formula & symmetry & case & theory & remark & result \\
\hline
Ba3ThSe5S2 & Imm2 & N on S's site & r2SCAN+rVV10 with HSE06 band edges & - & transition level above valence band (+1/0) 0.14 eV; transition level below conduction band (+1/0) 2.34 eV; transition level above valence band (0/-1) 1.10 eV; transition level below conduction band (0/-1) 1.38 eV \\
ZrMo2O8 & C2/m & Co on Zr's site & r2SCAN+rVV10 with HSE06 band edges & further charges may be stable & transition level above valence band (-1/-2) 2.53 eV; transition level below conduction band (-1/-2) 1.75 eV \\
Rh2O3 & Pbcn & interstitial H & hybrid DFT (HSE06) & - & transition level above valence band (+1/0) 1.64 eV; transition level below conduction band (+1/0) 0.90 eV \\
Li$_{3}$SbO$_{4}$ & P2/c & N$_{\mathrm{O}}$ center, Wyckoff position 4g (0.28, 0.4, 0.51) & r2SCAN with HSE06 band edges & - & transition level above valence band (+1/0) 1.11 eV; transition level below conduction band (+1/0) 4.04 eV; transition level above valence band (0/-1) 2.30 eV; transition level below conduction band (0/-1) 2.85 eV \\
ZnBeSe2 & I-42d & interstitial Be & r2SCAN with HSE06 band edges & further charges may be stable & transition level above valence band (+2/0) 2.39 eV; transition level below conduction band (+2/0) 1.22 eV; transition level above valence band (0/-2) 2.97 eV; transition level below conduction band (0/-2) 0.64 eV \\
LaBiCu$_{2}$O$_{2}$Se$_{2}$ & P4mm & V$_{\mathrm{La}}$ center & hybrid DFT (HSE06) & - & transition level above valence band (0/-1) 0.01 eV; transition level below conduction band (0/-1) 1.00 eV; transition level above valence band (-1/-2) 0.04 eV; transition level below conduction band (-1/-2) 0.97 eV; transition level above valence band (-2/-3) 0.09 eV; transition level below conduction band (-2/-3) 0.92 eV \\
ScVO$_{4}$ & Cmcm & vanadium on the scandium site & hybrid DFT (HSE06) & further charges may be stable & transition level above valence band (+2/+1) 1.10 eV; transition level below conduction band (+2/+1) 3.53 eV; transition level above valence band (+1/0) 2.37 eV; transition level below conduction band (+1/0) 2.25 eV; transition level above valence band (0/-1) 4.08 eV; transition level below conduction band (0/-1) 0.55 eV \\
C-type Y$_{2}$O$_{3}$ & - & Si$_{\mathrm{Y}}$–Si$_{\mathrm{Y}}$ pair & DFT (r2SCAN) & - & transition level above valence band (+3/+2) -0.12 eV \\